DFT results

Compound, Symmetry, Method, Electronic band gap at the r2SCAN+SOC level [eV], experiment
SrGa₂As₂O₇, No. 155, r2SCAN + SOC, 4.50, -
Y2CuInS4, Cmcm, r2SCAN + SOC, 0.84, -
KSbCl6, C2/c, r2SCAN + SOC, 2.40, -
Cs₂Mg(SCN)₄·2H₂O, No. 15, r2SCAN + SOC, 4.32, -
Ba₃AsN, No. 12, r2SCAN + SOC, 1.19, -
3R-WS₂, -, r2SCAN + SOC, 1.04, optical gap = 2.07 eV (3R)
cesium cadmium bromide (Cs₂CdBr₄), No. 62, r2SCAN + SOC, 3.82, -
aluminum selenide (Al₇Se₁₀), No. 155, r2SCAN + SOC, 2.55, -
rubidium niobium sulfide (RbNbS₆), No. 9, r2SCAN + SOC, 1.97, -
Na₂Sb₂(C₂O₄)F₆, No. 15, r2SCAN + SOC, 3.47, -
BaCN₂, No. 166, r2SCAN + SOC, 3.16, -
CsBaF3, C2/c, r2SCAN + SOC, 6.33, -